{"compound": "Ca3Ni4Ga4", "space_group": "I-43m", "method": "DFT-r2SCAN", "mean formation energy of a set of vacancies [eV]": 1.45}
{"compound": "Nb3AsTe3 (22-41) surface", "space_group": "P63/m, hexagonal", "method": "DFT-r2SCAN", "surface energy σ [J/m2]": 0.76}
{"compound": "GaPb2Sb", "space_group": "I-42d, tetragonal", "method": "r²SCAN+rVV10", "calculated electronic band gap [eV]": 0.00}
{"compound": "Be", "space_group": "P63/mmc", "system": "(10-10) surface", "method": "DFT-r2SCAN", "surface energy σ [J/m2]": 1.97, "experiment": "Be (hcp, P63/mmc): mean surface energy 1 J/m²"}